First-principles data

ordered Cd0.25Hg0.75Se (space group #221)
functional: r2SCAN
remark: doubtful: the cell and its end members may not have kept one structure
energy of mixing from CdSe and HgSe in the Fm-3m structure: 4.761 meV/atom